[r2SCAN+rVV10, harmonic] MgCd4Te5 (space group I-4), element: Te: RMS displacement of Te along one axis at 298 K (r2SCAN+rVV10) = 0.14 angstrom
[r2SCAN+rVV10, harmonic] AgMg2GaTe4 (space group I-42m): RMS displacement of Te along one axis at 298 K (r2SCAN+rVV10) = 0.1279 angstrom
[r2SCAN+rVV10, harmonic] monoclinic ZnTeO₄ (space group P2₁/c), element: Te: RMS displacement of Te along one axis at 298 K (r2SCAN+rVV10) = 0.0522 angstrom
[r2SCAN+rVV10, harmonic] CdGaSbTe (space group R3m): RMS displacement of Te along one axis at 298 K (r2SCAN+rVV10) = 0.1254 angstrom
[r2SCAN+rVV10, harmonic] ZnTe (space group F-43m): RMS displacement of Te along one axis at 298 K (r2SCAN+rVV10) = 0.1035 angstrom
[r2SCAN+rVV10, harmonic] cubic BeZn₃Te₄ (space group P4̄3m): RMS displacement of Te along one axis at 298 K (r2SCAN+rVV10) = 0.0986 angstrom
[r2SCAN+rVV10, harmonic] tetragonal Ag₄BaTe₃ (space group P4/mmm): RMS displacement of Te along one axis at 298 K (r2SCAN+rVV10) = 0.1588 angstrom
[r2SCAN+rVV10, harmonic] tetragonal Ga₃CuAs₂Te₂ (space group P4̄m2): RMS displacement of Te along one axis at 298 K (r2SCAN+rVV10) = 0.0955 angstrom
[r2SCAN+rVV10, harmonic] monoclinic PtTe₅ (space group P2/m): RMS displacement of Te along one axis at 298 K (r2SCAN+rVV10) = 0.1108 angstrom